First-principles data

With DFT (r2SCAN), we obtain for Ag2CdMg (space group Fm-3m) (remark: not checked against measurements) a Cd p-state weight in the summed PDOS at EF of 16 %.
With DFT (r2SCAN), we obtain for D022 Al3Ta (space group I4/mmm) (D022 structure) (remark: not checked against measurements) a Ta s-state weight in the summed PDOS at EF of 1 %, a percentage Ta d character of the projected density of states at the Fermi level of 81 %, an Al p-state weight in the summed PDOS at EF of 13 % and a percentage Al d character of the projected density of states at the Fermi level of 4 %.
With DFT (r2SCAN), we obtain for Heusler AlPd2Zr (remark: not checked against measurements; the lattice has imaginary phonons at 295 K in one or more functionals) a percentage Pd d character of the projected density of states at the Fermi level of 33 %.
With DFT (r2SCAN), we obtain for Ni2ZnGe (space group Fm-3m) (remark: not checked against measurements) a Ni s-state weight in the summed PDOS at EF of 5 %, a Ni p-state weight in the summed PDOS at EF of 4 %, a percentage Ni d character of the projected density of states at the Fermi level of 61 %, a Zn s-state weight in the summed PDOS at EF of 2 %, a Zn p-state weight in the summed PDOS at EF of 2 % and a percentage Zn d character of the projected density of states at the Fermi level of 1 %.